{"compound": "amorphous HfO₂ on an amorphous Al₂O₃ substrate", "system": "Al atom (bonded to 3 O at 1.81 to 1.84 Å and 1 Hf at 2.90 Å; 1.6 Å from the defect's centre; 1.2 Å into the amorphous Al2O3 from the interface) at an O vacancy (charge 0; 0.5 Å into the amorphous Al2O3 from the interface) in a stack", "method": "HSE06 hybrid DFT", "remark": "one small model of the interface", "aluminum partial atomic charge (IAO scheme, ground state) [e]": 0.70}
{"compound": "wurtzite GaN", "system": "point defect Ge_Ga, charge +1, no free-carrier scattering, 1e20 defects/cm³, averaged over directions", "method": "PBEsol (partly with r2SCAN force constants) + T-matrix and Boltzmann transport", "remark": "the same calculation in r2SCAN missed its lab check on dopants that give free carriers; the defect's scattering is probably a little low", "lattice thermal conductivity (T = 300 K, boundary mean free path Λb = 20 nm) [W m-1 K-1]": 19.5, "lattice thermal conductivity (T = 300 K, boundary mean free path Λb = 100 nm) [W m-1 K-1]": 53.6, "lattice thermal conductivity (T = 300 K, boundary mean free path Λb = 1000 nm) [W m-1 K-1]": 121}